1. Mg₂ZnCdSeTe₃ (space group Pm): PBEsol calculated VBM–CBM gap 1.41 eV
2. Sr₂SOCl₂ (space group C2): r2SCAN+D3(BJ) V/N 24.4 A^3/atom